Computed values

CeLaCd3Pb3 in P-4m2 | SevenNet-0 (machine-learned potential) | atomic volume: 28.1 Å³/atom